Calculated properties

Compound	System	Theory	Remark	min. Mo-Rh interatomic distance, d_min [Å]	net Bader charge of the Mo solute atom [e]	Segregation-induced normal expansion of the grain boundary, relative to the undecorated boundary [Å]
molybdenum-containing Σ = 7 (321)[-111] symmetrical tilt boundary in face-centred cubic Rh	solute in place of Rh, solute density per area 1.23 nm⁻²	r²SCAN	the solute's site lies off the boundary plane	2.58	1.08	0.01